Calculated properties

At the ωB97M-V/SMD//B3LYP-D4 level, the second transition state in the aqueous cleavage of the Si-Si bond of Si(SiH3)2F-SiH3 (a cluster model of silicon) by HF2⁻ with NH4⁺ (3 further explicit waters, etchant at 1 mol/L, its parts already together, associative path; at this point: Si-Si breaks and 2 H transfers) shows a Si-Si Wiberg bond order (bond to the leaving group) of 0.06, an intrinsic atomic orbital charge on the central Si of 1.13 e and an intrinsic atomic orbital charge on the leaving Si of -0.14 e. According to ωB97M-V/SMD//B3LYP-D4, the first transition state in the aqueous oxidation of the Si-Si bond of Si(OH)-Si at a corner of a ten-atom cage cut from silicon and capped with H, as on a (111) face (a cluster model of silicon) by H2O2 with F⁻ (3 further explicit waters, etchant at 1 mol/L, its parts already together, multistep oxidation; at this point: Si-O forms and H transfer) has a Si-Si Wiberg bond order (bond to the leaving group) of 0.93, an intrinsic atomic orbital charge on the central Si of 0.71 e, an intrinsic atomic orbital charge on the leaving Si of 0.18 e and a Si-O Wiberg bond order (forming bond) of 0.28. At the ωB97M-V/SMD//B3LYP-D4 level, the first transition state in the aqueous cleavage of the Si-Si bond of SiH(SiH3)2-SiH3 (a cluster model of silicon) by F⁻ (4 further explicit waters, etchant at 1 mol/L, associative path; at this point: Si-F forms) shows a Si-Si Wiberg bond order (bond to the leaving group) of 0.87, an intrinsic atomic orbital charge on the central Si of 0.24 e, an intrinsic atomic orbital charge on the leaving Si of 0.24 e and a Si-F Wiberg bond order (forming bond) of 0.18.